Computed values

PET-OMat-S (machine-learned potential) predicts that TiCo2PdSi5 (P3m1) has a volume of 14.3 Å³/atom. HSE gives Pb2AlTaO6 (R-3) a calculated smallest direct gap of 4.389 eV.